At the RPA@r²SCAN level, AgCa₂Si (No. 225) shows a ΔHf of -0.31 eV atom⁻¹.

At the RPA@r²SCAN level, SnIr₃V₂ (No. 123) shows a ΔHf of -0.36 eV atom⁻¹.

According to r²SCAN, SnZn₂Te₂Se₂ (No. 3) has a ΔHf of -0.49 eV atom⁻¹.

According to HSE, SnIrV (No. 216) has a ΔHf of -0.48 eV atom⁻¹.